Computed values

DFT-r2SCAN gives monoclinic BaCoO₂ in C2 a shear modulus of 32 GPa and an E of 84 GPa. DFT-r2SCAN gives orthorhombic cobalt oxyfluoride in Pmn2₁ a shear modulus of 67 GPa and an E of 177 GPa. r²SCAN+rVV10 predicts that monoclinic Cu₃In₃Ga₂P₂S₆ in Cm has a shear modulus of 33 GPa and an E of 87 GPa. r²SCAN+U gives orthorhombic potassium ferrite in P2₁2₁2₁ a shear modulus of 26 GPa and an E of 68 GPa. r²SCAN+U gives triclinic LiCrB₂O₅(OH) in P1̄ a shear modulus of 93 GPa and an E of 225 GPa. DFT-r2SCAN predicts that Cs3Mn3InAsF9 in C222 has a shear modulus of 29 GPa and an E of 75 GPa. DFT-r2SCAN predicts that tetragonal cesium azide has a shear modulus of 6 GPa and an E of 17 GPa. DFT-r2SCAN predicts that orthorhombic BaB₃C₂N in Pmma has a shear modulus of 56 GPa and an E of 145 GPa. DFT-r2SCAN gives monoclinic Pr₂Co₂Al in C2/c a shear modulus of 24 GPa and an E of 65 GPa. DFT-PBEsol predicts that TiCrAs in P-62m has a shear modulus of 101 GPa and an E of 258 GPa. r²SCAN+U predicts that FeCr2O4 in I41/amd has a shear modulus of 71 GPa and an E of 190 GPa. In the lab, FeCr2O4 (chromite, spinel, Fd-3m) shows a shear modulus of 104.9 GPa (single crystal, 298 K). DFT-r2SCAN gives triclinic zinc thiogallate in P1̄ a shear modulus of 27 GPa and an E of 68 GPa. r²SCAN+U predicts that monoclinic copper(II) molybdate in C2/c has a shear modulus of 31 GPa and an E of 72 GPa. DFT-r2SCAN predicts that orthorhombic WCoB in Pnma has a shear modulus of 214.5 GPa and an E of 536 GPa. DFT-r2SCAN predicts that rhombohedral Ca₂Mg₂Cd₂NiO₇ in R3̄m has a shear modulus of 76 GPa and an E of 196 GPa. r²SCAN+rVV10 predicts that tetragonal Pt₂ZnIn in I4/mmm has a shear modulus of 55 GPa and an E of 150 GPa. r²SCAN+U predicts that Rh2O3(II)-type Fe2O3 in Pbcn has a shear modulus of 96 GPa and an E of 250 GPa. Experiment gives Fe2O3 (hematite, R-3c) a Young's modulus of 200 GPa (approximate). Experiment gives Fe2O3 (α-alumina structure, R-3c) a shear modulus of 88.2 GPa (single crystal, 300 K, dislocation shear modulus from single-crystal stiffnesses, not isotropic average). DFT-PBEsol gives tetragonal Ba₈Sc₂Cr₄Hf₅V₂As₂O₂₀ in P4/mmm a shear modulus of 81 GPa and an E of 203 GPa. r²SCAN+U predicts that Li2Mn2F7 in P-1 has a shear modulus of 16 GPa and an E of 41 GPa. DFT-r2SCAN gives orthorhombic MoCrAl₄ in Pmmm a shear modulus of 68 GPa and an E of 170 GPa. DFT-r2SCAN gives V6CoNi in Pm-3 a shear modulus of 110 GPa and an E of 283 GPa. DFT-r2SCAN predicts that PbAlF7 in Imma has a shear modulus of 21 GPa and an E of 51 GPa. DFT-r2SCAN predicts that monoclinic strontium zirconium oxide in C2/c has a shear modulus of 27 GPa and an E of 73 GPa. Experiment gives SrZrO3 (perovskite, Pnma) a Young's modulus of 170 GPa. r²SCAN+U gives tetragonal Mg₉Mn₆V₅O₂₀ in I4̄m2 a shear modulus of 102 GPa and an E of 254 GPa. DFT-r2SCAN gives orthorhombic YFeO3 in Pnma a shear modulus of 88 GPa and an E of 229 GPa. DFT-r2SCAN gives monoclinic MgReN₃ in Cc a shear modulus of 25 GPa and an E of 68 GPa. DFT-r2SCAN predicts that tetragonal Fe₁₃Zr₂O₂₀ in I4̄ has a shear modulus of 56 GPa and an E of 152 GPa. r²SCAN+rVV10 predicts that α-zirconium nitride bromide has a shear modulus of 30 GPa and an E of 73 GPa. DFT-r2SCAN gives trigonal Mn₂Fe₂Tc₂O₉ in P3̄c1 a shear modulus of 72 GPa and an E of 191 GPa. r²SCAN+rVV10 predicts that KMnAs in P4/nmm has a shear modulus of 21 GPa and an E of 53 GPa. DFT-r2SCAN predicts that SrMg2H6 in P4/mmm has a shear modulus of 26 GPa and an E of 65 GPa. DFT-r2SCAN gives rock-salt barium monoxide a shear modulus of 37 GPa and an E of 96 GPa. In the lab, BaO (Fm-3m) shows a shear modulus of 35.37 GPa (rock salt, 298 K, adiabatic, Hill average of single-crystal constants, ultrasonic pulse).